Simulation summary

Q: What does optB88-vdW give for Au$_2$PdSn$_4$ in R-3m, #166 (under uniaxial strain of +3% in the [0001] direction)?
A: The D(E) averaged from about 0.2 eV below to about 0.2 eV above E$_F$ is 0.441 states/eV per atom, the E$_{strained}$ − E$_{unstrained}$ is 1.865 meV per atom and the uniaxial stress (tension positive) is 0.895 GPa.

Task: estimate the DFT (LDA) result for GeO$_8$Zn$_6$ in Fm-3m, #225.
Answer: cell volume per atom 10.0 Å^3/atom